alpha-CTa2 by DFT-PBEsol => elastic tensor component C33 526.2 GPa, elastic tensor component C44 138.9 GPa, Poisson's ratio (Voigt–Reuss–Hill average) 0.267, longitudinal sound speed in the polycrystalline material 5.581 km/s, shear sound speed (polycrystalline) 3.147 km/s, elastic Debye temperature θ_D 436.7 K
CaMg2P2 (P-3m1) by PET-OMat-S (machine-learned potential) => bulk elastic modulus 56 GPa
3C-GaP, P = 1 GPa by DFT-PBEsol => average electron effective mass 0.32 m_e; vs lab value: GaP (zincblende, F-43m) at ambient pressure: electron mass = 0.35 m_e (X minimum)
NbWRhAl (P4mm) by DFT-PBEsol => bulk elastic modulus 217 GPa